Simulation summary

Task: estimate the DFT-HSE06 result for manganese at the silicon position (MnSi) in beta-Si₃N₄ in P6₃/m, no. 176 (charge 0, spin 3/2, about Cs symmetry, nucleus: N with 2 Si at 1.75 Å and 1 Mn at 1.80 Å, 1.8 Å from the atom with the most spin).
Answer: principal ¹⁴N hyperfine value (smallest in size) -4.76 MHz, principal ¹⁴N hyperfine value (middle in size) -5.04 MHz, principal ¹⁴N hyperfine value (largest in size) -8.20 MHz and core-polarization part of the isotropic ¹⁴N hyperfine coupling 0.71 MHz

Q: What does r²SCAN-D4//ωB97X-D3(BJ) give for the gas-phase dissociative electron attachment e⁻ + SiF3(O2CH) → SiF3⁻ + O2CH (remark: not checked against measurements)?
A: The thermochemical threshold energy at 0 K is 2.82 eV.

Task: estimate the rev-vdW-DF2 result for the step RhF* + H* → Rh* + HF* on the Al/Rh-terminated RhAl(110) surface (remark: the saddle is only one stage's, and another may be higher; DFT didn't follow the whole path).
Answer: Rh-F distance in the transition state (breaking bond) 2.06 Å, F-H distance in the transition state (forming bond) 1.44 Å, magnitude of the transition state's imaginary frequency (rigid slab) 588 cm-1, net Bader charge on the adsorbate in the transition state -1.10 e and zero-point correction to the forward barrier -0.05 eV

Q: What does RPBE on rescaled PBEsol geometries give for the A step (close-packed, with a square microfacet) on the (111) surface of Cu in Fm-3m (unreconstructed, one layer high, from the vicinal (335) surface with terraces 8.0 Å wide) (remark: such dipoles came out smaller than the few measured ones)?
A: The step dipole moment per period (positive if it lowers the work function) is 0.118 D.

Q: What does transition-state theory on r²SCAN+rVV10 give for the reaction [C2H3O2]* + HfCp(NMe2)3 → NMe2* + [C2H3O2]Hf(C5H5)(NMe2)2* (HfCp(NMe2)3 = (cyclopentadienyl)tris(dimethylamido)hafnium) at a full inhibitor layer of acetic acid (bound by AcOH → C2H3O2* + ½ H2; 7.4 per nm²) on W(110) (clean surface) (1.48 nm² cell, gas at 10 Pa) (remark: not checked against measurements; from a constrained structure, not a true saddle; the final products' energy is unknown; with estimated vibrations)?
A: The log10 of the net rate per site in s⁻¹, ignoring competing reactions (150 °C) is -99.2, the log10 of the net rate per site in s⁻¹, ignoring competing reactions (250 °C) is -81.6 and the log10 of the net rate per site in s⁻¹, ignoring competing reactions (350 °C) is -69.7.

Q: What does DFT (LDA) give for scandium-doped wurtzite GaN (25% of cation sites) with dopants only in alternate basal planes (stress-free, Ga36Sc12N48 cell, uniform polarization reversal through the layered hexagonal structure) (remark: not checked against measurements)?
A: The switching barrier is 269.9 meV per formula unit and the energy of the reversed state relative to the start, with the dopants left in place is 0.1 meV per formula unit.

Q: What does optB88-vdW on rev-vdW-DF2 geometries give for an ordered monolayer of the thiol C6H6S (R-SH → RS* + ½ H2, R = phenyl) on adsorbate-free Ru(0001) surface (4.54 molecules per nm², 2 per cell) (remark: not checked against measurements; noisy by about 0.05 eV)?
A: The work function of the uncoated surface is 5.32 eV.

Task: estimate the rev-vdW-DF2 result for S substituting for one Ta atom at a depth of 4.0 Å in Al-terminated Al₃Ta(110) (S relaxes off the site) (remark: this method missed its lab check on pure metals).
Answer: substitution energy (S taken from gaseous H2S minus H2, Ta returned to solid Ta) 1.19 eV

Q: What does RPBE//r²SCAN+rVV10 give for the removal of one surface atom as Al(g) on O-adsorbed Al(100) (θ = 0.8 O/nm², initially adsorbate-free surface) (1.27 nm² cell) (remark: not checked against measurements; a rebuilt layer, which a real surface needn't reach; an upper bound)?
A: The removal energy (at the easiest site found, with any ligands taken from the surface) is 3.55 eV.

Q: What does transition-state theory on ωB97M-V//r²SCAN+rVV10 with a CCSD(T) cluster correction give for the reaction O-Si(nPr)(OMe)2* + H2O → O-Si(OH)(OMe)2* + C3H8 (co-reactant's ligand exchange; following O-H* + Si(nPr)(OMe)3 → O-Si(nPr)(OMe)2* + MeOH; the grafted Si is bonded to one O of the surface) on α-cristobalite SiO₂(101) with single silanols (one OH per surface Si) at 4.9 per nm² (1.63 nm² cell) (remark: r2SCAN+rVV10 missed its lab check on barriers; a higher saddle may lie on the way)?
A: The log10 of the rate of crossing the barrier in s⁻¹ (from the gas at 1 Torr, per free site, 100 °C) is -24.6, the log10 of the rate of crossing the barrier in s⁻¹ (from the gas at 1 Torr, per free site, 200 °C) is -19.0, the log10 of the rate of crossing the barrier in s⁻¹ (from the gas at 1 Torr, per free site, 300 °C) is -15.3, the log10 of the rate of crossing the barrier in s⁻¹ (from the gas at 1 Torr, per free site, 400 °C) is -12.7, the log10 of the rate constant of crossing the barrier in s⁻¹ (from the adsorbed state, 100 °C) is -20.6 and the log10 of the rate constant of crossing the barrier in s⁻¹ (from the adsorbed state, 200 °C) is -13.6.

Q: What does HSE06 on r²SCAN+rVV10 geometries give for Al₀.₇₅Sc₀.₂₅N, layered hexagonal, buckling suppressed by constraint, La dopant on 16.7% of cation sites (clamped to the wurtzite phase's (0001) plane at +1% biaxial strain, one quasi-random Al28Sc12La8N48 cell) (remark: not checked against measurements)?
A: The energy relative to the wurtzite film is 264.3 meV per formula unit.

Q: What does ωB97X-D3(BJ) give for the reactant-side complex on the gas-phase abstraction pathway from YCl₃ + H to YCl₂ + HCl (doublet)?
A: The Y-Cl distance (bond that the reaction breaks) is 2.50 Å, the Y-Cl Mayer bond order (bond that the reaction breaks) is 0.83, the H-Cl distance (bond that the reaction forms) is 2.03 Å and the H-Cl Mayer bond order (bond that the reaction forms) is 0.23.

Task: estimate the RPBE-D3//r²SCAN+rVV10 result for atomic Cl adsorbed on hydroxylated α-Al2O3(1-102), with 4.1 terminal OH and 4.1 bridging OH per nm² (coverage 0.82 per nm²) (remark: not checked against measurements).
Answer: adsorption energy (negative if bound) -1.31 eV and adsorption energy (against half a free Cl2 molecule) -0.02 eV

Task: estimate the DFT-PBEsol result for wurtzite AlN with Ga on 83.3% of the cation sites (stress-free, one quasi-random Ga40Al8N48 cell, uniform polarization reversal through the layered hexagonal structure) (remark: not checked against measurements).
Answer: switching barrier 437.6 meV per formula unit and energy of the reversed state relative to the start, with the dopants left in place 0.0 meV per formula unit

Q: What does r²SCAN-D4//ωB97X-D3(BJ) give for the gas-phase ion-pair formation e⁻ + isoprene → CH3CCH2⁺ + C2H3⁻ + e⁻ (parent molecule: 2-methyl-1,3-butadiene) (remark: not checked against measurements)?
A: The thermochemical threshold energy at 0 K is 11.52 eV.

Task: estimate the DFT-HSE06 result for ZrCu2P2 in P-3m1 (r2SCAN structure).
Answer: ballistic conductance per area (across the (0001) plane) 0.182 ×10¹⁵ S/m², ballistic conductance per area (across the (10-10) plane) 0.133 ×10¹⁵ S/m², ballistic conductance per area (across the (11-20) plane) 0.130 ×10¹⁵ S/m² and ballistic conductance per area (across the (10-11) plane) 0.144 ×10¹⁵ S/m²